Cs2GeCl5F (space group I4mm, tetragonal) was studied in HSE06, where its theoretical energy band gap equals 3.86 eV. Rb3ScNp2Te6 (space group C2/m) was studied in HSE06, where its theoretical energy band gap equals 1.34 eV. Within r2SCAN, La3Fe2Cu2Si4 (lanthanum iron copper silicide) (space group Immm, orthorhombic) is found to have a theoretical energy band gap of 0.00 eV. Within HSE06, SrMgSF2 (space group P4mm, tetragonal) is found to have a theoretical energy band gap of 4.56 eV. Within HSE06, Mg3ScS4 (magnesium scandium sulfide) (space group I4/mmm, tetragonal) is found to have a theoretical energy band gap of 0.00 eV. Cs3Nd2HoO6 (cesium neodymium holmium oxide) (space group C2/m, monoclinic) was studied in HSE06 (remark: 4f levels left out), where its theoretical energy band gap equals 3.94 eV. Within r2SCAN+U, Fe2InO4 (iron indium oxide) (space group Cm, monoclinic) is found to have a theoretical energy band gap of 0.29 eV. K2SeI2Br4 (space group I4/m, tetragonal) was studied in HSE06, where its theoretical energy band gap equals 2.18 eV.